Calculated properties

Q: What does r2SCAN+rVV10 give for the (20-23) surface of ScAuGe [P63mc]?
A: The specific surface energy is 1.6 J m⁻².